HISS run on Li2ReBr6 (P-31m), freestanding sheet, 1 layer (remark: not the ground state) finished: ionization potential = 8.1 eV
HISS run on CaTl2Br4(1 0 0) surface (C2/m), 18.3 Å film finished: ionization potential = 7.1 eV
revTPSS run on SnPt2O6, freestanding sheet finished: ionization potential = 7.0 eV
GGA-PBEsol run on TlGaO2(0 1 0) surface (Ima2), 8.0 Å film finished: ionization potential = 4.7 eV
GGA-PBEsol run on Pb3CdSeTe3(0 1 0) surface (Cm), 4.4 Å film finished: ionization potential = 4.9 eV
HISS run on ordered Mg0.5Zn0.5Te(0 1 0) surface (Pna21), 17.7 Å film finished: ionization potential = 6.3 eV
HSE run on RhGeTe(0 0 1) surface (Pbca), 11.5 Å film finished: ionization potential = 5.5 eV
GGA-PBEsol run on CsAlTe2 (I4/mcm), (100) surface, 4.5 Å film finished: ionization potential = 5.0 eV
r²SCAN run on Hg3STe2(1 0 0) surface (Imm2), 4.5 Å film finished: ionization potential = 5.4 eV
SCAN+rVV10 run on Al2SiS(1 1 0) surface (I-42d), 15.7 Å film finished: ionization potential = 5.3 eV
GGA-PBEsol run on laurionite-type HPbOI(0 1 0) surface, 10.4 Å film finished: ionization potential = 5.4 eV
HSE run on La2STe2(0 1 0) surface (Cmc21), 8.8 Å film finished: ionization potential = 4.4 eV